With r2SCAN, we obtain for a Zn atom (neighbours O at 1.91, 1.98, 2.01 and 2.04 Å; nearest metal Ga at 2.87 Å; 2.41 Å from the defect) at interstitial H (charge +1; as a hydroxyl; nearest metals Zn at 2.4 Å, Zn at 2.4 Å, Zn at 2.5 Å, In at 2.8 Å and Ga at 2.8 Å) in amorphous In-Ga-Zn oxide (In:Ga:Zn = 1:3:6) (remark: not checked against measurements; a learned potential made the glass; includes a lasting rearrangement of the glass; without the cell's charged background, about 0.2 eV higher per unit of positive charge; with the core hole its sign may differ) a Zn 1s XPS binding energy shift (initial-state approximation) referenced to the mean of all Zn sites in the defect-free film of 0.19 eV and an initial-state ΔBE(Zn 1s) vs. the same atom without the defect of 0.42 eV.

Calculations on a Zn atom (bonded to 3 O; to 4 O without the defect; 3.62 Å from the defect) at interstitial H (charge -1; as H on metal; nearest metals Zn at 1.8 Å, In at 1.9 Å, Ga at 2.9 Å, Zn at 2.9 Å and In at 3.1 Å) in amorphous multicomponent oxide with In, Ga and Zn cations in a mole ratio of 1:4:1 with r2SCAN (remark: not checked against measurements; a learned potential made the glass; usually not the lowest form at this charge; without the cell's charged background, about 0.2 eV higher per unit of positive charge; with the core hole its sign may differ) yield a Zn 1s XPS binding energy shift (initial-state approximation) referenced to the mean of all Zn sites in the defect-free film of 0.37 eV and an initial-state ΔBE(Zn 1s) vs. the same atom without the defect of -0.12 eV.

Calculations on a Zn atom (bonded to 5 O; to 4 O without the defect; 2.73 Å from the defect) at an O vacancy holding two H (charge +2; as one H on metal and a hydroxyl; the missing O was bonded to 1 In and 2 Zn; nearest metals Zn at 1.9 Å, Zn at 2.0 Å, In at 2.2 Å, Zn at 2.7 Å and Zn at 3.1 Å) in amorphous multicomponent oxide with In, Ga and Zn cations in a mole ratio of 5:1:6 with r2SCAN (remark: not checked against measurements; a learned potential made the glass; without the cell's charged background, about 0.2 eV higher per unit of positive charge; with the core hole its sign may differ) yield a Zn 1s XPS binding energy shift (initial-state approximation) referenced to the mean of all Zn sites in the defect-free film of -0.61 eV and an initial-state ΔBE(Zn 1s) vs. the same atom without the defect of -0.57 eV.

With r2SCAN, we obtain for a Zn atom (bonded to 4 O; 2.59 Å from the defect) at an O vacancy holding two H (charge 0; as two H on metals; the missing O was bonded to 3 In; nearest metals In at 1.9 Å, In at 2.3 Å, In at 2.4 Å, Zn at 3.2 Å and Zn at 3.3 Å) in amorphous In-Zn oxide (In:Zn = 1:1) (remark: not checked against measurements; a learned potential made the glass; includes a lasting rearrangement of the glass; with the core hole its sign may differ) a Zn 1s XPS binding energy shift (initial-state approximation) referenced to the mean of all Zn sites in the defect-free film of 0.01 eV and an initial-state ΔBE(Zn 1s) vs. the same atom without the defect of -0.24 eV.

Calculations on a Zn atom (bonded to 4 O; 3.81 Å from the defect) at an O vacancy (charge 0; the missing O was bonded to 3 In and 1 Zn; nearest metals Zn at 1.5 Å, In at 2.1 Å, In at 2.1 Å, In at 2.6 Å and In at 3.5 Å) in amorphous In-Ga-Zn oxide (In:Ga:Zn = 2:1:1) with r2SCAN (remark: not checked against measurements; a learned potential made the glass; it may ionize in a larger cell; with the core hole its sign may differ) yield a Zn 1s XPS binding energy shift (initial-state approximation) referenced to the mean of all Zn sites in the defect-free film of -0.44 eV and an initial-state ΔBE(Zn 1s) vs. the same atom without the defect of -0.03 eV.

With r2SCAN, we obtain for a Zn atom (bonded to 4 O; 3.00 Å from the defect) at an O vacancy (charge +2; the missing O was bonded to 1 Ga and 2 Zn; nearest metals Ga at 1.9 Å, Zn at 2.6 Å, Zn at 3.0 Å, Ga at 3.0 Å and Zn at 3.6 Å) in a-GaZnO (Ga:Zn = 1:2) (remark: not checked against measurements; a learned potential made the glass; without the cell's charged background, about 0.2 eV higher per unit of positive charge; with the core hole its sign may differ) a Zn 1s XPS binding energy shift (initial-state approximation) referenced to the mean of all Zn sites in the defect-free film of -0.14 eV and an initial-state ΔBE(Zn 1s) vs. the same atom without the defect of -0.05 eV.

With r2SCAN, we obtain for a Zn atom (bonded to 4 O; 3.53 Å from the defect) at an O vacancy (charge 0; the missing O was bonded to 1 Ga and 3 Zn; nearest metals Ga at 1.6 Å, Zn at 1.7 Å, Zn at 2.6 Å, Zn at 2.8 Å and Ga at 3.2 Å) in a-GaZnO (Ga:Zn = 1:5) (remark: not checked against measurements; a learned potential made the glass; with the core hole its sign may differ) a Zn 1s XPS binding energy shift (initial-state approximation) referenced to the mean of all Zn sites in the defect-free film of 0.17 eV and an initial-state ΔBE(Zn 1s) vs. the same atom without the defect of 0.26 eV.

Calculations on a Zn atom (bonded to 4 O; to 5 O without the defect; 3.90 Å from the defect) at interstitial H (charge -1; as H on metal; nearest metals Zn at 1.6 Å, Zn at 1.8 Å, Zn at 2.5 Å, In at 2.9 Å and Zn at 3.3 Å) in a-InZnO (In:Zn = 1:2) with r2SCAN (remark: not checked against measurements; a learned potential made the glass; usually not the lowest form at this charge; without the cell's charged background, about 0.2 eV higher per unit of positive charge; with the core hole its sign may differ) yield a Zn 1s XPS binding energy shift (initial-state approximation) referenced to the mean of all Zn sites in the defect-free film of -0.29 eV and an initial-state ΔBE(Zn 1s) vs. the same atom without the defect of -0.07 eV.

With r2SCAN, we obtain for a Zn atom (bonded to 4 O; 3.46 Å from the defect) at an O vacancy holding one H (charge +1; as H on metal; the missing O was bonded to 1 In, 1 Ga and 1 Zn; nearest metals Ga at 1.8 Å, Zn at 2.3 Å, In at 2.6 Å, Ga at 3.2 Å and Zn at 3.3 Å) in amorphous multicomponent oxide with In, Ga and Zn cations in a mole ratio of 1:2:1 (remark: not checked against measurements; a learned potential made the glass; without the cell's charged background, about 0.2 eV higher per unit of positive charge; with the core hole its sign may differ) a Zn 1s XPS binding energy shift (initial-state approximation) referenced to the mean of all Zn sites in the defect-free film of -0.27 eV and an initial-state ΔBE(Zn 1s) vs. the same atom without the defect of -0.10 eV.

Calculations on a Zn atom (bonded to 4 O; 2.71 Å from the defect) at interstitial H (charge -1; as a hydroxyl; nearest metals Zn at 2.4 Å, Zn at 2.5 Å, Zn at 2.6 Å, Zn at 2.7 Å and In at 2.8 Å) in amorphous multicomponent oxide with In, Ga and Zn cations in a mole ratio of 1:1:2 with r2SCAN (remark: not checked against measurements; a learned potential made the glass; it may ionize in a larger cell; metals trap two of the electrons, and in HSE06 such forms are almost never as stable as charge +1; without the cell's charged background, about 0.2 eV higher per unit of positive charge; with the core hole its sign may differ) yield a Zn 1s XPS binding energy shift (initial-state approximation) referenced to the mean of all Zn sites in the defect-free film of 0.10 eV and an initial-state ΔBE(Zn 1s) vs. the same atom without the defect of 0.01 eV.

Calculations on a Zn atom (bonded to 4 O; 3.38 Å from the defect) at interstitial H (charge -1; as H on metal; nearest metals Zn at 1.6 Å, In at 1.9 Å, Zn at 2.4 Å, Zn at 3.1 Å and Zn at 3.4 Å) in a-InZnO (In:Zn = 1:3) with r2SCAN (remark: not checked against measurements; a learned potential made the glass; usually not the lowest form at this charge; without the cell's charged background, about 0.2 eV higher per unit of positive charge; with the core hole its sign may differ) yield a Zn 1s XPS binding energy shift (initial-state approximation) referenced to the mean of all Zn sites in the defect-free film of -0.29 eV and an initial-state ΔBE(Zn 1s) vs. the same atom without the defect of -0.41 eV.

With r2SCAN, we obtain for a Zn atom (with a share of the trapped electrons; neighbours O at 1.95 and 1.97 Å; H at 1.61 Å; nearest metal In at 2.63 Å; 1.61 Å from the defect) at an O vacancy holding one H (charge -1; as H on metal; the missing O was bonded to 2 In and 2 Zn; nearest metals Zn at 1.8 Å, Zn at 2.0 Å, In at 2.1 Å, In at 2.6 Å and Zn at 3.8 Å) in InGaZnO4 with an amorphous structure (remark: not checked against measurements; a learned potential made the glass; it may ionize in a larger cell; metals trap two of the electrons, and in HSE06 such forms are almost never as stable as charge +1; without the cell's charged background, about 0.2 eV higher per unit of positive charge; with the core hole its sign may differ) a Zn 1s XPS binding energy shift (initial-state approximation) referenced to the mean of all Zn sites in the defect-free film of 0.88 eV and an initial-state ΔBE(Zn 1s) vs. the same atom without the defect of 0.95 eV.

With r2SCAN, we obtain for a Zn atom (neighbours O at 1.92, 1.93, 1.97 and 1.99 Å; nearest metal Zn at 2.90 Å; 2.46 Å from the defect) at interstitial H (charge +1; as a hydroxyl; nearest metals Zn at 2.4 Å, Zn at 2.5 Å, Zn at 2.5 Å, Zn at 2.7 Å and In at 3.2 Å) in amorphous In-Ga-Zn oxide (In:Ga:Zn = 1:1:4) (remark: not checked against measurements; a learned potential made the glass; without the cell's charged background, about 0.2 eV higher per unit of positive charge; with the core hole its sign may differ) a Zn 1s XPS binding energy shift (initial-state approximation) referenced to the mean of all Zn sites in the defect-free film of 0.10 eV and an initial-state ΔBE(Zn 1s) vs. the same atom without the defect of 0.35 eV.

With r2SCAN, we obtain for a Zn atom (bonded to 4 O; 3.40 Å from the defect) at an O vacancy holding two H (charge +2; as one H on metal and a hydroxyl; the missing O was bonded to 2 Ga and 1 Zn; nearest metals Ga at 1.7 Å, Zn at 2.0 Å, Ga at 2.5 Å, Zn at 2.9 Å and Ga at 3.1 Å) in a-GaZnO (Ga:Zn = 2:1) (remark: not checked against measurements; a learned potential made the glass; includes a lasting rearrangement of the glass; without the cell's charged background, about 0.2 eV higher per unit of positive charge; with the core hole its sign may differ) a Zn 1s XPS binding energy shift (initial-state approximation) referenced to the mean of all Zn sites in the defect-free film of 0.02 eV and an initial-state ΔBE(Zn 1s) vs. the same atom without the defect of -0.05 eV.

Calculations on a Zn atom (bonded to 4 O; 2.79 Å from the defect) at an O vacancy (charge +2; the missing O was bonded to 1 In and 2 Ga; nearest metals Ga at 2.3 Å, Ga at 2.4 Å, In at 2.6 Å, Zn at 2.8 Å and Ga at 3.1 Å) in amorphous In-Ga-Zn oxide (In:Ga:Zn = 2:3:1) with r2SCAN (remark: not checked against measurements; a learned potential made the glass; includes a lasting rearrangement of the glass; without the cell's charged background, about 0.2 eV higher per unit of positive charge; with the core hole its sign may differ) yield a Zn 1s XPS binding energy shift (initial-state approximation) referenced to the mean of all Zn sites in the defect-free film of -0.10 eV and an initial-state ΔBE(Zn 1s) vs. the same atom without the defect of -0.12 eV.

Calculations on a Zn atom (bonded to 4 O; 2.69 Å from the defect) at an O vacancy holding two H (charge 0; as two H on metals; the missing O was bonded to 2 In and 2 Zn; nearest metals Zn at 1.9 Å, In at 2.2 Å, In at 2.5 Å, Zn at 2.7 Å and Zn at 3.6 Å) in amorphous In-Zn oxide (In:Zn = 1:5) with r2SCAN (remark: not checked against measurements; a learned potential made the glass; with the core hole its sign may differ) yield a Zn 1s XPS binding energy shift (initial-state approximation) referenced to the mean of all Zn sites in the defect-free film of -0.03 eV and an initial-state ΔBE(Zn 1s) vs. the same atom without the defect of -0.02 eV.

With r2SCAN, we obtain for a Zn atom (bonded to 5 O; to 3 O without the defect; 2.44 Å from the defect) at interstitial H (charge -1; as a hydroxyl; nearest metals Zn at 2.4 Å, Zn at 2.7 Å, In at 2.7 Å, In at 2.9 Å and In at 2.9 Å) in amorphous multicomponent oxide with In, Ga and Zn cations in a mole ratio of 3:1:1 (remark: not checked against measurements; a learned potential made the glass; metals trap two of the electrons, and in HSE06 such forms are almost never as stable as charge +1; includes a lasting rearrangement of the glass; without the cell's charged background, about 0.2 eV higher per unit of positive charge; with the core hole its sign may differ) a Zn 1s XPS binding energy shift (initial-state approximation) referenced to the mean of all Zn sites in the defect-free film of 0.57 eV and an initial-state ΔBE(Zn 1s) vs. the same atom without the defect of -0.39 eV.

Calculations on a Zn atom (bonded to 4 O and 1 H; to 4 O without the defect; 1.86 Å from the defect) at interstitial H (charge -1; as H on metal; nearest metals Zn at 1.7 Å, Zn at 1.9 Å, Zn at 2.5 Å, Zn at 2.8 Å and Zn at 3.1 Å) in amorphous multicomponent oxide with In, Ga and Zn cations in a mole ratio of 2:1:3 with r2SCAN (remark: not checked against measurements; a learned potential made the glass; usually not the lowest form at this charge; includes a lasting rearrangement of the glass; without the cell's charged background, about 0.2 eV higher per unit of positive charge; with the core hole its sign may differ) yield a Zn 1s XPS binding energy shift (initial-state approximation) referenced to the mean of all Zn sites in the defect-free film of -0.02 eV and an initial-state ΔBE(Zn 1s) vs. the same atom without the defect of -0.22 eV.

With r2SCAN, we obtain for a Zn atom (neighbours O at 1.95, 2.09, 2.14 and 2.46 Å; H at 1.67 Å; nearest metal Zn at 2.88 Å; 1.67 Å from the defect) at an O vacancy holding one H (charge +1; as H on metal; the missing O was bonded to 1 Ga and 2 Zn; nearest metals Zn at 1.7 Å, Zn at 2.0 Å, Ga at 2.9 Å, Ga at 3.0 Å and Ga at 3.4 Å) in a-GaZnO (Ga:Zn = 1:1) (remark: not checked against measurements; a learned potential made the glass; without the cell's charged background, about 0.2 eV higher per unit of positive charge; with the core hole its sign may differ) a Zn 1s XPS binding energy shift (initial-state approximation) referenced to the mean of all Zn sites in the defect-free film of 0.76 eV and an initial-state ΔBE(Zn 1s) vs. the same atom without the defect of 0.60 eV.

Calculations on a Zn atom (bonded to 4 O; 3.82 Å from the defect) at an O vacancy holding one H (charge -1; as H on metal; the missing O was bonded to 3 In; nearest metals In at 1.8 Å, In at 2.1 Å, In at 2.4 Å, In at 3.4 Å and In at 3.6 Å) in amorphous In-Zn oxide (In:Zn = 5:1) with r2SCAN (remark: not checked against measurements; a learned potential made the glass; it may ionize in a larger cell; metals trap two of the electrons, and in HSE06 such forms are almost never as stable as charge +1; without the cell's charged background, about 0.2 eV higher per unit of positive charge; with the core hole its sign may differ) yield a Zn 1s XPS binding energy shift (initial-state approximation) referenced to the mean of all Zn sites in the defect-free film of -0.03 eV and an initial-state ΔBE(Zn 1s) vs. the same atom without the defect of 0.13 eV.

With r2SCAN, we obtain for a Zn atom (bonded to 5 O; to 4 O without the defect; 2.42 Å from the defect) at interstitial H (charge +1; as a hydroxyl; nearest metals Zn at 2.4 Å, In at 2.6 Å, In at 2.8 Å, In at 2.8 Å and In at 3.4 Å) in a-InZnO (In:Zn = 2:1) (remark: not checked against measurements; a learned potential made the glass; includes a lasting rearrangement of the glass; without the cell's charged background, about 0.2 eV higher per unit of positive charge; with the core hole its sign may differ) a Zn 1s XPS binding energy shift (initial-state approximation) referenced to the mean of all Zn sites in the defect-free film of -0.25 eV and an initial-state ΔBE(Zn 1s) vs. the same atom without the defect of -0.22 eV.

Calculations on a Zn atom (bonded to 4 O; 2.44 Å from the defect) at interstitial H (charge +1; as a hydroxyl; nearest metals Ga at 2.3 Å, Zn at 2.4 Å, Zn at 2.4 Å, Ga at 2.7 Å and Zn at 2.7 Å) in amorphous In-Ga-Zn oxide (In:Ga:Zn = 1:3:2) with r2SCAN (remark: not checked against measurements; a learned potential made the glass; without the cell's charged background, about 0.2 eV higher per unit of positive charge; with the core hole its sign may differ) yield a Zn 1s XPS binding energy shift (initial-state approximation) referenced to the mean of all Zn sites in the defect-free film of 0.46 eV and an initial-state ΔBE(Zn 1s) vs. the same atom without the defect of 0.02 eV.

Calculations on a Zn atom (bonded to 4 O; 3.42 Å from the defect) at an O vacancy holding one H (charge -1; as H on metal; the missing O was bonded to 4 In; nearest metals In at 2.0 Å, In at 2.0 Å, In at 2.5 Å, In at 2.5 Å and Zn at 3.4 Å) in amorphous In-Ga-Zn oxide (In:Ga:Zn = 10:1:1) with r2SCAN (remark: not checked against measurements; a learned potential made the glass; it may ionize in a larger cell; metals trap two of the electrons, and in HSE06 such forms are almost never as stable as charge +1; without the cell's charged background, about 0.2 eV higher per unit of positive charge; with the core hole its sign may differ) yield a Zn 1s XPS binding energy shift (initial-state approximation) referenced to the mean of all Zn sites in the defect-free film of 0.17 eV and an initial-state ΔBE(Zn 1s) vs. the same atom without the defect of -0.10 eV.

Calculations on a Zn atom (neighbours O at 1.98, 1.98, 2.03 and 2.05 Å; nearest metal Zn at 3.04 Å; 2.46 Å from the defect) at an O vacancy (charge +2; the missing O was bonded to 3 In and 2 Zn; nearest metals In at 2.3 Å, Zn at 2.5 Å, In at 2.5 Å, Zn at 2.5 Å and In at 2.6 Å) in amorphous multicomponent oxide with In, Ga and Zn cations in a mole ratio of 4:1:1 with r2SCAN (remark: not checked against measurements; a learned potential made the glass; includes a lasting rearrangement of the glass; without the cell's charged background, about 0.2 eV higher per unit of positive charge; with the core hole its sign may differ) yield a Zn 1s XPS binding energy shift (initial-state approximation) referenced to the mean of all Zn sites in the defect-free film of 0.29 eV and an initial-state ΔBE(Zn 1s) vs. the same atom without the defect of 0.54 eV.

With r2SCAN, we obtain for a Zn atom (neighbours O at 1.90, 1.91, 2.02 and 2.04 Å; nearest metal Zn at 2.86 Å; 2.56 Å from the defect) at interstitial H (charge +1; as a hydroxyl; nearest metals Zn at 2.3 Å, Zn at 2.4 Å, Zn at 2.6 Å, In at 2.8 Å and Zn at 3.0 Å) in amorphous multicomponent oxide with In, Ga and Zn cations in a mole ratio of 5:1:3 (remark: not checked against measurements; a learned potential made the glass; without the cell's charged background, about 0.2 eV higher per unit of positive charge; with the core hole its sign may differ) a Zn 1s XPS binding energy shift (initial-state approximation) referenced to the mean of all Zn sites in the defect-free film of 0.14 eV and an initial-state ΔBE(Zn 1s) vs. the same atom without the defect of 0.39 eV.

With r2SCAN, we obtain for a Zn atom (bonded to 4 O; to 5 O without the defect; 2.40 Å from the defect) at an O vacancy (charge +2; the missing O was bonded to 1 In and 3 Zn; nearest metals Zn at 1.9 Å, Zn at 2.4 Å, Zn at 2.4 Å, In at 2.6 Å and Zn at 3.1 Å) in amorphous multicomponent oxide with In, Ga and Zn cations in a mole ratio of 2:1:2 (remark: not checked against measurements; a learned potential made the glass; without the cell's charged background, about 0.2 eV higher per unit of positive charge; with the core hole its sign may differ) a Zn 1s XPS binding energy shift (initial-state approximation) referenced to the mean of all Zn sites in the defect-free film of 0.31 eV and an initial-state ΔBE(Zn 1s) vs. the same atom without the defect of 0.54 eV.